We ran HSE06 hybrid DFT on S on O's site in monoclinic HfO2 (space group P21/c) (charge +1, spin 1/2, on the O site with 3 Hf at a mean 2.08 Å, about C1 symmetry) (remark: this charge is never the stable one) and found that its summed spin population Σρ(Hf) is 0.02 electrons, its summed spin population Σρ(O) is 0.43 electrons and its summed spin population Σρ(S) is 0.55 electrons.
We ran DD-PBE0 on HSE06 geometries on a Si-site vacancy (V_Si) in zircon-type HfSiO₄ (spin-1 center in the 0 charge state, symmetry close to C1) (remark: a lower, rearranged state exists; the state is in doubt) and found that its summed spin population Σρ(Hf) is 0.01 electrons, its summed spin population Σρ(O) is 1.99 electrons and its summed spin population Σρ(Si) is 0.00 electrons.
We ran PBEsol on HSE06 geometries on Sb on Hf's site in HfZrO4 (space group Pc) (polar orthorhombic phase, Hf and Zr in alternate (001) planes, charge -2, spin 1/2, about C1 symmetry) (remark: this charge is never the stable one; a lower, rearranged state exists) and found that its summed spin population Σρ(Hf) is 0.06 electrons, its summed spin population Σρ(O) is 0.32 electrons, its summed spin population Σρ(Sb) is 0.06 electrons and its summed spin population Σρ(Zr) is 0.56 electrons.